cation–anion codoped Pca2₁ Hf0.5Zr0.5O2 (Al on 6.25% of cation sites, H on 3.12% of anion sites), zero pressure, one Hf15Zr15Al2O62H2 SQS / HSE06 on r²SCAN+rVV10 geometries (remark: not checked against measurements) / calculated electronic band gap (counting any defect levels) 5.52 eV
rock salt Al0.67Sc0.33N with Ca on 8.33% of the cation sites and Si on 8.33% of the cation sites, stress-free, one quasi-random Al24Sc16Si4Ca4N48 cell / LDA (remark: the same calculation in HSE06 missed its lab check) / calculated electronic band gap (counting any defect levels) 0.49 eV